Computed values

ordered Rb₀.₅K₀.₅MnCl₃ in Cmmm, orthorhombic was studied in PBEsol+SOC (remark: doubtful: it includes the strain energy of another functional's geometry), where its mixing enthalpy with respect to P4/mbm KMnCl₃ and P4/mbm RbMnCl₃ equals 2.229 meV/atom.